Simulation summary

Task: estimate the DFT (r2SCAN) result for Sr2RhZn3 (#25).
Answer: volume-normalized absorption cross section of a small nanosphere in water (400–700 nm) 24 μm²/μm³ and volume-normalized absorption cross section of a small nanosphere in water (700–1350 nm) 7.6 μm²/μm³

Q: What does DFT (r2SCAN) give for BaCu2SnGe (#129)?
A: The bulk modulus B0 is 67 GPa.

Task: estimate the DFT (r2SCAN) result for AuIn2 (P21/m).
Answer: E_form -0.20 eV per atom
Measurements on AuIn2 (Fm-3m) find a formation enthalpy of -18 kcal/mol, or -0.26 eV/atom (298.15 K).

Task: estimate the DFT (r2SCAN) result for La3Mg2Zn (#65).
Answer: absolute value of eQV_zz/h at the zinc nucleus 1.92 MHz and highest pure quadrupole resonance frequency of zinc 0.522 MHz